We ran r2SCAN on monoclinic Na$_{2}$HfNbSi$_{2}$O$_{12}$P in Cc and found that its incompressibility is 97 GPa.
When rhombohedral Mo$_{6}$TiS$_{14}$Cl$_{12}$ in R$\bar{3}$m is calculated with r2SCAN+D4, the incompressibility is 24 GPa.
When tetragonal SnAl$_{2}$ZnAs$_{4}$ in I$\bar{4}$ is calculated with r2SCAN+rVV10, the incompressibility is 71 GPa.
We ran r2SCAN on rhombohedral Hg$_{7}$TiMg$_{8}$ in R3m and found that its incompressibility is 59 GPa.
We ran r2SCAN on tetragonal Au$_{2}$Zr$_{2}$Sc in I4/mmm and found that its incompressibility is 121 GPa.
We ran r2SCAN on monoclinic Ti$_{3}$AlRbO$_{8}$ in Cm and found that its incompressibility is 154 GPa.
When TbAl2Si2 in P-3m1 is calculated with r2SCAN, the incompressibility is 84 GPa.
We ran PBEsol on tetragonal NiTe in P4/nmm and found that its incompressibility is 52 GPa. Experimentally, NiTe (P63/mmc) has a bulk modulus of 103 GPa.
When orthorhombic CuPt$_{5}$RuNi$_{5}$ in Pmmm is calculated with r2SCAN, the incompressibility is 228 GPa.
When cubic Pt$_{63}$Ba in Fm$\bar{3}$m is calculated with r2SCAN, the incompressibility is 245 GPa.
We ran PBEsol on orthorhombic PbCaGeO$_{4}$ in Pnma and found that its incompressibility is 76 GPa.
When Zn12InHfTi4O7N11 in Pc is calculated with r2SCAN, the incompressibility is 147 GPa.
We ran r2SCAN+rVV10 on rhombohedral ScSb$_{3}$O$_{14}$P$_{2}$ in R$\bar{3}$m and found that its incompressibility is 142 GPa.
We ran r2SCAN on MnFe6Ge6 in P6/mmm and found that its incompressibility is 125 GPa.
We ran r2SCAN+rVV10 on BiCuS2 in Pnma and found that its incompressibility is 61 GPa.
When monoclinic Al$_{5}$Be$_{2}$Si$_{2}$As$_{9}$ in C2 is calculated with r2SCAN, the incompressibility is 78 GPa.